[r2SCAN with HSE06 band edges] Nb6C5/GaN (000-1) metal-semiconductor junction (remark: this method failed its lab check): n-type Schottky barrier height = 0.84 eV, p-type Schottky barrier height = 2.32 eV
[r2SCAN+rVV10 with HSE06 band edges] hexagonal LaGa2 (10-12)/hexagonal SrIn2P2 (10-10) (remark: this method failed a lab check: a barrier's change between two metals on one substrate): n-type Schottky barrier height = 0.86 eV, p-type Schottky barrier height = 0.14 eV
[r2SCAN+rVV10] tetragonal MgSiAs2 (101) on top of rhombohedral CuFeO2 (01-12): work of separation (WoS) = 1.12 J/m², closest atomic contact across the interface = 1.94 angstrom, interfacial dipole = -0.31 eV
[r2SCAN with HSE06 band edges] HfSn/GaN (0001) metal-semiconductor junction (remark: this method failed its lab check): n-type Schottky barrier height = 0.33 eV, p-type Schottky barrier height = 2.82 eV
[r2SCAN+rVV10 with HSE06 band edges] hexagonal LaCu2 (10-10)/cubic TiPtGe (110) (remark: this method failed a lab check: a barrier's change between two metals on one substrate): n-type Schottky barrier height = 0.95 eV, p-type Schottky barrier height = 0.55 eV
[r²SCAN] Si(001)/Ti5Si3(10-11) heterointerface with Bi atoms occupying Si sites, 2D concentration of 0.56×10¹⁴ atoms per cm² (remark: another sort of site lies lower; the contact is strongly strained; an idealized interface; this method failed its lab check): interfacial segregation energy (Si bulk reference) = -0.69 eV, bulk-to-interface segregation energy ΔE_seg (Ti5Si3 bulk reference) = -1.24 eV
[r2SCAN+rVV10 with HSE06 band edges] film of cubic PbTiO3 (100) on tetragonal BaTiO3 (100): VBO (PbTiO3 relative to BaTiO3) = 0.67 eV, CBO (PbTiO3 relative to BaTiO3) = 0.09 eV
[r2SCAN+rVV10 with HSE06 band edges] fcc Pd (100)/hexagonal LaSeF (10-10) (remark: this method failed a lab check: a barrier's change between two metals on one substrate): n-type Schottky barrier height = 1.52 eV, p-type Schottky barrier height = 0.93 eV
[r2SCAN+rVV10] fluorite CaF2 (110) on top of cubic ZrN (100) (remark: this method missed its lab check): film-normal component of the film material's bulk static dielectric tensor = 7.05, bulk ε∞,zz of the film material (z along the film normal) = 2.20
[r²SCAN] crystalline Ta3AlN4 on amorphous Al2O3 (remark: a learned potential made the glass): work function Φ of the detached electrode = 4.012 eV, work per unit area to separate the interface without relaxation = 1.892 J/m²
[r²SCAN] amorphous Hf0.7Y0.3O1.85/4H-SiC (remark: a learned potential made the glass): density ρ of the insulating film = 7.863 g/cm3, insulator ε∞ = 4.006
[r2SCAN+rVV10] orthorhombic YF3 (111) on top of fcc Rh (110) (remark: an idealized interface; this method failed its lab check): clamped-ion interfacial 1/C = 1.5 m²/F, excess equivalent oxide thickness Δteq at fixed ionic positions = 0.5 angstrom
[r2SCAN+rVV10 with HSE06 band edges] TiSi2 (001) [Fddd]/trigonal CaMg2N2 (0001) (remark: this method failed a lab check: a barrier's change between two metals on one substrate): n-type Schottky barrier height = 1.50 eV, p-type Schottky barrier height = 1.81 eV
[r2SCAN+rVV10] TiAl(101) on VB(101) (CrB structure): interfacial cleavage energy = 3.81 J/m², work of adhesion (capped at twice the metal surface energy) = 3.81 J/m², contact angle (CA) = 30 degrees, interfacial distance = 1.70 angstrom
[r2SCAN+rVV10] orthorhombic NaAlF4 (010) on top of rhombohedral Fe2O3 (01-12): work of separation (WoS) = 0.61 J/m², closest atomic contact across the interface = 2.20 angstrom, interfacial dipole = -1.28 eV
[r2SCAN with HSE06 band edges] ScNi2Ga/ZnO (10-10) metal-semiconductor junction (remark: this method failed its lab check): n-type Schottky barrier height = -0.18 eV, p-type Schottky barrier height = 2.68 eV
[r2SCAN+rVV10] P213 CoSi(110) on Pnma Ir2Si(010): work of separation (WoS) = 3.79 J/m², closest atomic contact across the interface = 2.31 angstrom, contact potential = -0.10 eV
[r²SCAN] Y2Au/Ga2AsP (110) metal-semiconductor junction: interfacial energy = -1.78 J/m²
[r2SCAN+rVV10 with HSE06 band edges] film of cubic Dy2O3 (110) on tetragonal Ga2AsP (112) [zincblende (110)] (remark: 4f levels left out): VBO (Dy2O3 relative to Ga2AsP) = -3.11 eV, CBO (Dy2O3 relative to Ga2AsP) = 0.62 eV
[HSE06 + SOC] In0.5Al0.5As0.875Sb0.125/AlSb on GaSb(001): CBO (AlSb relative to In0.5Al0.5As0.875Sb0.125) = 0.803 eV, VBO (In0.5Al0.5As0.875Sb0.125 relative to AlSb) = -0.216 eV, theoretical Eg(In0.5Al0.5As0.875Sb0.125) = 0.869 eV, theoretical Eg(AlSb) = 1.456 eV
[r2SCAN+rVV10] I4/mmm WSi2(001) on F-43m VFeSb(110) (remark: this method failed a lab check: work of separation): work of separation (WoS) = 3.16 J/m²
[a dielectric-dependent hybrid + SOC] K0.5Na0.5TaO3/LaAl0.5In0.5O3 on SrTiO3(001) (remark: this method failed a lab check: barrier for electrons): CBO (LaAl0.5In0.5O3 relative to K0.5Na0.5TaO3) = 2.443 eV
[r2SCAN+rVV10 with HSE06 band edges] orthorhombic AuSn4 (010)/tetragonal TeO2 (101) (remark: this method failed a lab check: a barrier's change between two metals on one substrate): n-type Schottky barrier height = 1.17 eV, p-type Schottky barrier height = 2.95 eV
[r²SCAN] LaH2 on SiGe(001): interfacial energy = -0.33 J/m²